Calculated properties

crystal  symmetry  method  static dielectric constant ε0
Na2TiF6  P-31m  PBEsol  6.7